crystal  space group  functional  remark  formation energy from the elements [eV atom⁻¹]  experiment
cubic Cu1 O3 Y1  Pm-3m  RPA@r2SCAN  doubtful: it includes the strain energy of another functional's geometry  -1.99  -
monoclinic Hg1 Pb3 Sn2 Te6  C2/m  BEEF-vdW  doubtful: it includes the strain energy of another functional's geometry  -0.27  -
GaNbO4  P2/c  GGA-PBEsol  -  -2.44  -
WNi7  Fm-3m  HSE  doubtful: it includes the strain energy of another functional's geometry  0.17  -
cubic La1 Li1 Mg2  Fm-3m  r²SCAN  -  -0.03  -
cubic sodium phosphide  Pm-3m  GGA-PBEsol  -  -0.20  Na3P (Na3As type, P63/mmc): formation enthalpy = -32 kcal/mol
orthorhombic Fe5 Mn1 Ni1 Pt1  Amm2  GGA-PBEsol  -  0.04  -
Ti2CdI4  C2/m  r²SCAN  -  -0.72  -